At the rev-vdW-DF2 level, tetragonal CaIrGe3 (I4mm) (remark: doubtful: it includes the strain energy of another functional's geometry) shows a formation energy per atom of -0.4 eV per atom.

According to revTPSS, cubic W2MnRu (Fm-3m) has a formation energy per atom of 0.3 eV per atom.

At the r2SCAN+D3(BJ) level, Al2Cl2IBr3 (P1) shows a formation energy per atom of -1.5 eV per atom.

At the SevenNet-0 (machine-learned potential) level, ScNaF4 (P4/mmm) shows a formation energy per atom of -3.5 eV per atom.